First-principles data

LDA run on (11-20)-oriented hexagonal KZnSb surface in P-6m2, no. 187, t_film = 4.5 Å finished: ionization potential (IP) = 3.4 eV
HISS run on Tl2HgSe2 in Pbam, (010) surface, 11.4 Å film finished: ionization potential (IP) = 5.8 eV
r2SCAN+rVV10 run on SrHI (strontium hydride iodide), Se_I center in a sheet, 1 out of 8 (remark: doubtful) finished: ionization potential (IP) = 6.6 eV
r2SCAN run on (110)-oriented cubic KVCl6 surface in F-43m, no. 216, t_film = 6.8 Å finished: ionization potential (IP) = 7.5 eV
HISS run on LaAgSeTe in R-3m, (11-20) surface, 9.5 Å film finished: ionization potential (IP) = 5.3 eV
HSE06 run on (100)-oriented orthorhombic CdHg2SeTe2 surface in Cmc21, no. 36, t_film = 6.7 Å finished: ionization potential (IP) = 6.0 eV
HSE06 run on (010)-oriented monoclinic Ag2CdSiS3Te surface in Cm, no. 8, t_film = 11.8 Å finished: ionization potential (IP) = 6.3 eV
PBEsol run on (11-20)-oriented trigonal LaCoPoO6 surface in P312, no. 149, t_film = 10.4 Å finished: ionization potential (IP) = 5.6 eV
r2SCAN run on orthorhombic LiAlSe2 (lithium aluminum diselenide) in Pna21, no. 33, (010) slab, t_film = 16.5 Å finished: ionization potential (IP) = 6.4 eV
PBEsol run on RbMgIrCl6 in P312, (11-20) surface, 12.5 Å film finished: ionization potential (IP) = 6.1 eV
WC run on (100)-oriented tetragonal GaAl2P2Sb surface in I-4m2, no. 119, t_film = 4.0 Å finished: ionization potential (IP) = 4.9 eV
r2SCAN run on (001)-oriented tetragonal potassium tetrahydridoborate surface, t_film = 9.8 Å finished: ionization potential (IP) = 7.0 eV
HSE06 run on (100)-oriented tetragonal Cs2OsO2Cl4 surface in I4/mmm, no. 139, t_film = 14.4 Å finished: ionization potential (IP) = 6.9 eV
PBEsol run on (010)-oriented monoclinic TlHfS2F surface in P21/m, no. 11, t_film = 3.6 Å finished: ionization potential (IP) = 6.1 eV
HSE06 run on (11-20)-oriented rhombohedral InAlTe2 surface in R3m, no. 160, t_film = 4.1 Å (remark: doubtful: this k-mesh is coarse for a metal) finished: ionization potential (IP) = 5.7 eV
HSE06 run on Ag2AuVS4 in I-42m, (100) surface, 8.3 Å film finished: ionization potential (IP) = 6.2 eV
PBEsol run on Ga2SiS in I-42d, (110) surface, 7.8 Å film finished: ionization potential (IP) = 5.1 eV
PBEsol run on (100)-oriented orthorhombic BaYNO surface in Pca21, no. 29, t_film = 3.6 Å finished: ionization potential (IP) = 2.6 eV
r2SCAN run on (100)-oriented tetragonal BeCd2SeTe2 surface in I-4m2, no. 119, t_film = 6.4 Å finished: ionization potential (IP) = 5.3 eV
HSE06 run on In2HfCl2Br4 in C2/m, (001) surface, 11.9 Å film finished: ionization potential (IP) = 7.0 eV
HSE06 run on (100)-oriented orthorhombic bismuth(III) fluoride surface, t_film = 13.0 Å finished: ionization potential (IP) = 8.3 eV
PBEsol run on (11-20)-oriented trigonal GaAl3As2Sb2 surface in P3m1, no. 156, t_film = 8.3 Å finished: ionization potential (IP) = 5.1 eV
r2SCAN run on tetragonal MgSO4 (anhydrous magnesium sulfate) in I41/amd, no. 141, (110) slab, t_film = 11.6 Å finished: ionization potential (IP) = 8.3 eV
HSE06 run on (110)-oriented orthorhombic Rb2PdF3Cl surface in Amm2, no. 38, t_film = 8.9 Å finished: ionization potential (IP) = 6.0 eV
r2SCAN run on (010)-oriented monoclinic MnZnF4 surface in P21/c, no. 14, t_film = 7.2 Å (remark: not the ground state) finished: ionization potential (IP) = 6.3 eV
r2SCAN+D4 run on monoclinic Bi2Sb3GaTe9 in Cm, no. 8, 2D sheet, 1-layer slab (remark: doubtful) finished: ionization potential (IP) = 5.2 eV
TASK run on (100)-oriented tetragonal GaAl4N5 surface in I-4, no. 82, t_film = 10.4 Å finished: ionization potential (IP) = 5.7 eV
HISS run on Zr2TiS6, 2D sheet finished: ionization potential (IP) = 7.3 eV
HSE06 run on Ba2SbSnP in P21/m, (100) surface, 22.1 Å film finished: ionization potential (IP) = 3.0 eV
PBEsol run on (010)-oriented double perovskite Sc2MnNiO6 surface, t_film = 10.7 Å (remark: not the ground state) finished: ionization potential (IP) = 5.2 eV
r2SCAN run on (101)-oriented tetragonal AuGaSe2 surface in P42/m, no. 84, t_film = 13.2 Å finished: ionization potential (IP) = 6.1 eV
LDA run on orthorhombic CsAlCl4 (caesium tetrachloroaluminate) in Pnma, no. 62, (100) slab, t_film = 17.5 Å finished: ionization potential (IP) = 7.0 eV